Calculated properties

formula; space group; theory; E_form [eV atom⁻¹]
Hf4CN2; I-4m2, No. 119; PET-OMAD-S (machine-learned potential); -1.45